Simulation summary

crystal	space group	case	method	remark	result
zinc-blende InAs	F-43m	Fe on In's site, neutral, 5 unpaired electrons, 1e20 defects/cm³	HSE06 (partly with r2SCAN force constants) + T-matrix and Boltzmann transport	the same calculation in r2SCAN missed its lab check; leaves out scattering by the defect's spin or reorientation	300 K lattice thermal conductivity with phonon MFPs boundary-limited to 20 nm 3.04 W/(m K); 300 K lattice thermal conductivity with phonon MFPs boundary-limited to 100 nm 6.60 W/(m K); 300 K lattice thermal conductivity with phonon MFPs boundary-limited to 1000 nm 13.5 W/(m K)
N2O/m-ZrO2(-111) adsorption system, fluorinated surface with 18.0 fluorine atoms/nm²	-	molecularly adsorbed at 0.75 per nm²	rev-vdW-DF2//r2SCAN+rVV10	not checked against measurements; the surface is metastable, as it has a lower form	adsorption energy E_ads (negative = exothermic) -0.23 eV
wurtzite AlN	P63mc	aluminum monovacancy, total magnetization (μB): 2 for q = +1, 3 for q = 0	HSE06 + one-dimensional multiphonon theory	may be a broken-symmetry spin state; such values missed their lab check badly, and real capture can be far faster	hole-capture cross section of the 0 charge state at room temperature, direct multiphonon process 3.9e-16 cm²; hole-capture cross section of the 0 charge state at 150 K, direct multiphonon process 4.2e-16 cm²; hole-capture cross section of the 0 charge state at 450 K, direct multiphonon process 4.5e-16 cm²; hole trapping coefficient at room temperature via direct multiphonon emission, trap charge state 0 prior to capture 3.6e-09 cm³/s; activation energy of the hole capture cross section near 300 K for charge state 0 0.00 eV
bare Ru(0001)	-	reaction Ru(dmpd)2 → C14H21Ru* + H* (by C-H scission; Ru(dmpd)2 = bis(2,4-dimethylpentadienyl)ruthenium) at a full inhibitor layer of butanethiol (bound by BuSH → C4H9S* + ½ H2; 5.7 per nm²), 1.57 nm² cell, gas at 10 Pa	transition-state theory on optB88-vdW//r2SCAN+rVV10	not checked against measurements; a surface atom is drawn up, over an unknown barrier; from a constrained structure, not a true saddle; the final products' energy is unknown; with estimated vibrations	log10 of the site-normalized net reaction rate in s⁻¹ at 150 °C, with competing channels neglected -64.3; log10 of the site-normalized net reaction rate in s⁻¹ at 250 °C, with competing channels neglected -52.6; log10 of the site-normalized net reaction rate in s⁻¹ at 350 °C, with competing channels neglected -44.5
dissociation of adsorbed SiBrN(CH3)2 into SiN(CH3)2* and Br* on Si-terminated Mo3Si(110)	-	-	harmonic transition-state theory on optB88-vdW//rev-vdW-DF2	the same calculation in rev-vdW-DF2 missed its lab check on barriers	log10 k_fwd (s⁻¹) at 200 °C 10.1; log10 k_fwd (s⁻¹) at 300 °C 10.9; log10 k_fwd (s⁻¹) at 400 °C 11.4; 300 °C reverse rate constant per site at unit coverages, log10(k/s⁻¹) 12.4
Pt	Fm-3m	in shear on (111) along [-1-12], other stresses relaxed	RPBE	the same calculation in r2SCAN missed its lab check; sensitive to the electronic smearing; in r2SCAN an instability sets in before the peak	ideal shear strength (first maximum of the true stress) 4.35 GPa
the reaction Ta(NH)* → TaN* + H* on N-terminated ε-TaN(10-11)	-	-	rev-vdW-DF2	-	dTS(N-H), breaking bond 1.36 Å; transition-state imaginary-mode wavenumber with immobile slab atoms, sign dropped 1609 cm⁻¹; net Bader charge on the adsorbate in the activated complex -0.22 e; zero-point energy correction to the forward activation energy -0.13 eV
the gas-phase protolysis NbCl5 + H2O2 → Nb(OOH)Cl4 + HCl	-	-	transition-state theory with Eckart tunneling on ωB97M-V//ωB97X-D3(BJ)	this method missed its lab check on rates	log₁₀[k∞(100 °C)/(cm³ molec⁻¹ s⁻¹)] -16.6; log₁₀[k∞(200 °C)/(cm³ molec⁻¹ s⁻¹)] -16.0; log₁₀[k∞(300 °C)/(cm³ molec⁻¹ s⁻¹)] -15.6; log₁₀[k∞(400 °C)/(cm³ molec⁻¹ s⁻¹)] -15.3